Simulation summary

Task: estimate the DFT-HSE06 result for F on O's site next to Ti on Hf's site in monoclinic HfO2 (space group P21/c) (charge -1, spin 1, on the O site with 3 Hf at a mean 2.08 Å, about C1 symmetry, nucleus: Ti with 6 O at 2.13 to 2.34 Å and 1 F at 2.22 Å, part of the defect and with the most spin) (remark: transition-metal guests' couplings missed their lab check; much of the isotropic part may be the PAW potential's error; the orbital term is left out, and may be large).
Answer: smallest-magnitude principal value of the ⁴⁷Ti hyperfine tensor 36.2 MHz, ⁴⁷Ti principal hyperfine coupling constant (intermediate in magnitude) 43.3 MHz, principal titanium-47 hyperfine parameter of greatest magnitude 48.2 MHz and core contribution to A_iso(⁴⁷Ti) 51.0 MHz

Task: estimate the DFT-HSE06 result for the Ti–B complex (Ti_{Mg}–B_{Mg}) in MgO (space group Fm-3m, No. 225) (charge +2, spin 1/2, about C1 symmetry, nucleus: Ti with 6 O at 1.97 to 2.15 Å, part of the defect and with the most spin) (remark: transition-metal guests' couplings missed their lab check; much of the isotropic part may be the PAW potential's error; the orbital term is left out, and may be large).
Answer: smallest-magnitude principal value of the ⁴⁷Ti hyperfine tensor 25.4 MHz, ⁴⁷Ti principal hyperfine coupling constant (intermediate in magnitude) 27.2 MHz, principal titanium-47 hyperfine parameter of greatest magnitude 79.0 MHz and core contribution to A_iso(⁴⁷Ti) 60.1 MHz

Task: estimate the DFT-HSE06 result for Hg on Ti's site in rutile TiO2 (space group P42/mnm) (charge -1, spin 1/2, about Ci symmetry, nucleus: Ti with 6 O at 1.83 to 2.00 Å, 3.0 Å from the atom with the most spin, mean of 2 alike) (remark: this charge is never the stable one).
Answer: smallest-magnitude principal value of the ⁴⁷Ti hyperfine tensor 0.78 MHz, ⁴⁷Ti principal hyperfine coupling constant (intermediate in magnitude) 1.08 MHz, principal titanium-47 hyperfine parameter of greatest magnitude 1.12 MHz and core contribution to A_iso(⁴⁷Ti) -0.57 MHz